A neutral Al vacancy in Pt6PdAl in P4/mmm (32-atom cell, from the pure elements) was studied in PBEsol (remark: doubtful), where its defect formation energy equals 3.67 eV.

Within r2SCAN, a neutral missing Pt atom (site 5 of 5) in ordered PtS0.2Se1.6Te0.2 in P3m1 (45-atom cell, from the pure elements) (remark: doubtful: it includes the strain energy of another functional's geometry) is found to have a defect formation energy of 2.54 eV.

Neutral Rh on the Ge site (9-fold site) in Rh6ZrGe4 in P-6m2 (33-atom cell, from the pure elements) was studied in vdW-DF2 (remark: doubtful: it includes the strain energy of another functional's geometry), where its defect formation energy equals 3.40 eV.

Within r2SCAN+SOC, a neutral Nb vacancy in HfTa2NbC4 in Pmm2 (32-atom cell, from the pure elements) (remark: doubtful: it includes the strain energy of another functional's geometry) is found to have a defect formation energy of 4.67 eV.

A neutral missing Y atom in TaYO4 in Pmn2_1 (24-atom cell, from the pure elements) was studied in r2SCAN+D3(BJ)-ATM, where its defect formation energy equals 13.46 eV.

A neutral Ce vacancy in CeIrSb in Pnma (24-atom cell, from the pure elements) was studied in r2SCAN, where its defect formation energy equals 3.84 eV.

Within HSE06, a neutral As vacancy (site 7 of 8) in Ga3AlAs4 in R3m (48-atom cell, from the pure elements) (remark: doubtful: it includes the strain energy of another functional's geometry) is found to have a defect formation energy of 3.82 eV.

Within r2SCAN, a neutral Al vacancy in CaAu2GaAl in P4/nmm (30-atom cell, from the pure elements) is found to have a defect formation energy of 1.76 eV.

Neutral Ca on the As site in Ca3AsP2 in P-62m (36-atom cell, from the pure elements) was studied in LDA (remark: doubtful: it includes the strain energy of another functional's geometry), where its defect formation energy equals 3.44 eV.

A neutral missing Hf atom (site 6 of 6) in Ta2Hf6C5N3 in Pm (32-atom cell, from the pure elements) was studied in HSE06 (remark: doubtful: it includes the strain energy of another functional's geometry), where its defect formation energy equals 6.49 eV.

Neutral Sn on the Ni site (site 3 of 4) in SnNi8La3 in Cm (36-atom cell, from the pure elements) was studied in HSE06 (remark: doubtful: it includes the strain energy of another functional's geometry), where its defect formation energy equals -0.09 eV.

A neutral missing Pd atom in PdMg3 in P6_3cm (24-atom cell, Mg-rich) was studied in HSE06 (remark: doubtful: it includes the strain energy of another functional's geometry), where its defect formation energy equals 0.64 eV.